Computed values

TlScVCl<sub>6</sub> (space group No. 163) was studied in r2SCAN+U+rVV10, where its magnetic moment equals 0.00 μB per atom.
Within r2SCAN+rVV10, C<sub>9</sub>H<sub>12</sub>INO<sub>3</sub> (space group No. 4) is found to have an average Bader charge of C of 0.19 e, an average Bader charge of H of 0.27 e, an average Bader charge of O of -1.28 e, an average Bader charge of N of -1.18 e and an average Bader charge of I of 0.10 e.
Zr<sub>6</sub>CrIn<sub>2</sub> (space group No. 189) was studied in r2SCAN, where its orbital-resolved DOS at E<sub>F</sub> for Zr 4d (eV⁻¹ per Zr atom) equals 0.92, its orbital-resolved DOS at E<sub>F</sub> for Cr 3d (eV⁻¹ per Cr atom) equals 0.31, its orbital-resolved DOS at E<sub>F</sub> for In 5s (eV⁻¹ per In atom) equals 0.020 and its orbital-resolved DOS at E<sub>F</sub> for In 5p (eV⁻¹ per In atom) equals 0.34.
Within HSE06, Na<sub>4</sub>CaP<sub>2</sub> (space group No. 166) is found to have a theoretical minimum vertical gap between the valence and conduction bands of 1.62 eV and a theoretical E<sub>g</sub> (with SOC) of 1.58 eV.
CsTlAgI<sub>3</sub> (space group No. 11) was studied in r2SCAN+rVV10, where its average Bader charge of Cs equals 0.81 e, its average Bader charge of Tl equals 0.58 e, its average Bader charge of Ag equals 0.31 e and its average Bader charge of I equals -0.57 e.
Sr2MnHfS5 (space group Cmc21) was studied in r2SCAN, where its V/N equals 23.2 Å³ per atom.
Within r2SCAN+rVV10, C17H15NS (space group P21) is found to have an effective mass of holes in a direction inclined at 3° to [101] of 1.6 m₀, a hole effective mass along b of 4.5 m₀ and an effective mass of holes in a direction inclined at 18° to [10−1] of 28 m₀.
La<sub>7</sub>Y<sub>5</sub>Nb<sub>4</sub>O<sub>28</sub> (space group No. 6) was studied in r2SCAN, where its valence-band separation E<sub>v1</sub> − E<sub>v2</sub> equals 0.10 eV.